Computed values

formula & symmetry & case & method & result \\
\hline
SrBa$_{2}$S$_{3}$ & Immm, No. 71 & - & r2SCAN+D4 & calculated direct gap E$_{g}$,dir 2.767 eV \\
Pt$_{3}$Al$_{3}$Nb$_{2}$ & Pmmn, No. 59 & - & PBEsol & formation energy per atom -0.57 eV per atom \\
(110)-oriented CrMo$_{4}$Ta$_{3}$ surface & P4/mmm, No. 123 & 4.5 Å thick film & r2SCAN & surface energy 2.91 J/m2 \\
D022 Ga$_{3}$Hf & I4/mmm, No. 139 & In atom occupying a Ga lattice site (site 2 of 2), 1 of 27 replaced & PET-OMat-S (machine-learned potential) & ΔE$_{sub}$ 0.46 eV \\